At the LDA level, Fe2CoPd3Ni2 (Pmmm) (+3% biaxial strain in the (100) plane) (remark: doubtful) shows an average DOS within approximately ±0.2 eV of the Fermi level of 0.739 states/eV per atom. According to PBEsol, Al3GaO6 (Cm) (biaxial ε∥ = -0.75%, (001) plane) has an E(ε) − E(0) of 1.356 meV per atom and a ⟨σ∥⟩ (tension positive) of -2.800 GPa. At the MACE-MPA-0 (machine-learned potential) level, TaNb3N4 (Imm2) (+2.4% biaxial strain in the (001) plane) shows an atomic volume of 11.2 Å3/atom. At the PET-OMat-S (machine-learned potential) level, MnCdSe2 (R3m) shows an E_form of -0.51 eV atom⁻¹.